crystal; case; theory; remark; As 3d5/2 BE (vs. E_vac of the adsorbate-free surface, one-point calibration to experiment) [eV]
In0.5Ga0.5As(110) (clean surface); "surface As atom (bonded to Ga and In, and to O of the adsorbate; 1.1 Å above the adsorbate-free surface's top heavy atom) beside intact adsorbed O2, at a coverage of 0.69/nm²"; r2SCAN ΔSCF on r2SCAN+rVV10 geometries; "its lab check passed, but had no case like this; the alloy is an ordered stand-in; its calibration, in a metal, may not carry over; a bond of the surface opens"; 46.25